* Ga3B2NAs4 in R3m: r2SCAN meta-GGA (remark: doubtful: the result may have an error that comes from the set-up or the analysis) As-site bond distance averaged over the first neighbor shell 2.180 angstrom
* Sr2As2O2Te3 in C2/m: r2SCAN meta-GGA As-site bond distance averaged over the first neighbor shell 1.777 angstrom
* GaAl2BAs4 in Pm: r2SCAN meta-GGA As-site bond distance averaged over the first neighbor shell 2.323 angstrom
* InGaY4As6 in Cm: r2SCAN meta-GGA As-site bond distance averaged over the first neighbor shell 2.808 angstrom